We ran r²SCAN+rVV10 on Sr₂GaSnAs (space group P2₁/m) and found that its mean Bader basin volume (Sr) is 21.6 Å³, its mean Bader basin volume (Ga) is 25.7 Å³, its mean Bader basin volume (Sn) is 48.7 Å³ and its mean Bader basin volume (As) is 38.2 Å³. We ran r²SCAN+rVV10 on LaCoB (space group P4/nmm) and found that its mean Bader basin volume (La) is 29.4 Å³, its mean Bader basin volume (Co) is 11.0 Å³ and its mean Bader basin volume (B) is 12.9 Å³. When BaCeAlS₄ (space group P2₁/m) is calculated with r²SCAN+rVV10, the mean Bader basin volume (Ba) is 26.8 Å³, the mean Bader basin volume (Ce) is 20.3 Å³, the mean Bader basin volume (Al) is 4.7 Å³ and the mean Bader basin volume (S) is 31.3 Å³. We ran r²SCAN on SrMg₂In₆ (space group Immm) and found that its mean Bader basin volume (Sr) is 22.4 Å³, its mean Bader basin volume (Mg) is 8.3 Å³ and its mean Bader basin volume (In) is 34.8 Å³. We ran r²SCAN+rVV10 on In₅Bi₃ (space group I4/mcm) and found that its mean Bader basin volume (In) is 25.3 Å³ and its mean Bader basin volume (Bi) is 33.0 Å³. When SrYbSi₄N₇ (space group P6₃mc) is calculated with r²SCAN, the mean Bader basin volume (Sr) is 17.0 Å³, the mean Bader basin volume (Yb) is 11.9 Å³, the mean Bader basin volume (Si) is 3.3 Å³ and the mean Bader basin volume (N) is 15.5 Å³. When Pd₄Pt₅Zn (space group P4/mmm) is calculated with r²SCAN, the mean Bader basin volume (Pd) is 14.0 Å³, the mean Bader basin volume (Pt) is 16.6 Å³ and the mean Bader basin volume (Zn) is 9.8 Å³. When TiNbMn₂ (space group Fm3̄m) is calculated with r²SCAN, the mean Bader basin volume (Ti) is 9.7 Å³, the mean Bader basin volume (Nb) is 14.8 Å³ and the mean Bader basin volume (Mn) is 15.1 Å³. We ran r²SCAN on Pt₂ZnGa₃ (space group Pmc2₁) and found that its mean Bader basin volume (Pt) is 21.1 Å³, its mean Bader basin volume (Zn) is 12.3 Å³ and its mean Bader basin volume (Ga) is 12.8 Å³. When Sr3In11 (space group Immm) is calculated with r²SCAN, the mean Bader basin volume (Sr) is 21.5 Å³ and the mean Bader basin volume (In) is 30.4 Å³. We ran r²SCAN on Y2MnGa8 (space group P4/mmm) and found that its mean Bader basin volume (Y) is 15.2 Å³, its mean Bader basin volume (Mn) is 13.1 Å³ and its mean Bader basin volume (Ga) is 20.0 Å³. When Cu6Au5Ge (space group Immm) is calculated with r²SCAN, the mean Bader basin volume (Cu) is 11.0 Å³, the mean Bader basin volume (Au) is 18.3 Å³ and the mean Bader basin volume (Ge) is 14.9 Å³. When CuZnS₂ (space group P4̄m2) is calculated with r²SCAN, the mean Bader basin volume (Cu) is 13.0 Å³, the mean Bader basin volume (Zn) is 12.8 Å³ and the mean Bader basin volume (S) is 23.9 Å³. When FeIn2Te4 (space group I-42m) is calculated with r²SCAN+rVV10, the mean Bader basin volume (Fe) is 16.8 Å³, the mean Bader basin volume (In) is 24.5 Å³ and the mean Bader basin volume (Te) is 42.6 Å³. When PdAu3In (space group Cmcm) is calculated with r²SCAN, the mean Bader basin volume (Pd) is 16.9 Å³, the mean Bader basin volume (Au) is 18.6 Å³ and the mean Bader basin volume (In) is 15.1 Å³. We ran r²SCAN on Mo2Ga2Al7 (space group C2/m) and found that its mean Bader basin volume (Mo) is 26.3 Å³, its mean Bader basin volume (Ga) is 21.5 Å³ and its mean Bader basin volume (Al) is 11.4 Å³. When Zn(NO₃)₂·2H₂O (space group P2₁/c) is calculated with r²SCAN+rVV10, the mean Bader basin volume (Zn) is 8.8 Å³, the mean Bader basin volume (N) is 5.5 Å³, the mean Bader basin volume (H) is 1.8 Å³ and the mean Bader basin volume (O) is 13.9 Å³. We ran r²SCAN on BaMo₃O₁₀ (barium trimolybdate) (space group P2₁/c) and found that its mean Bader basin volume (Ba) is 24.1 Å³, its mean Bader basin volume (Mo) is 9.1 Å³ and its mean Bader basin volume (O) is 14.3 Å³. When Zn₃GaCr₈S₁₆ (space group R3m) is calculated with r²SCAN, the mean Bader basin volume (Zn) is 13.4 Å³, the mean Bader basin volume (Ga) is 13.5 Å³, the mean Bader basin volume (Cr) is 9.6 Å³ and the mean Bader basin volume (S) is 23.1 Å³. When CuSbS₂ (copper antimony disulphide) (space group C2/c) is calculated with r²SCAN+rVV10, the mean Bader basin volume (Cu) is 21.0 Å³, the mean Bader basin volume (Sb) is 25.5 Å³ and the mean Bader basin volume (S) is 27.9 Å³. We ran r²SCAN+rVV10 on C₁₅H₁₆O₂ (space group P2₁) and found that its mean Bader basin volume (C) is 7.7 Å³, its mean Bader basin volume (H) is 6.5 Å³ and its mean Bader basin volume (O) is 18.9 Å³. We ran r²SCAN on CaSnP₄O₁₂ (space group C2/c) and found that its mean Bader basin volume (Ca) is 12.2 Å³, its mean Bader basin volume (Sn) is 19.3 Å³, its mean Bader basin volume (P) is 3.0 Å³ and its mean Bader basin volume (O) is 17.7 Å³. We ran r²SCAN on YMgAu₂ (space group Fm3̄m) and found that its mean Bader basin volume (Y) is 14.5 Å³, its mean Bader basin volume (Mg) is 6.6 Å³ and its mean Bader basin volume (Au) is 30.5 Å³. When YPd₃Au₂ (space group Cmmm) is calculated with r²SCAN, the mean Bader basin volume (Y) is 13.0 Å³, the mean Bader basin volume (Pd) is 17.4 Å³ and the mean Bader basin volume (Au) is 19.4 Å³.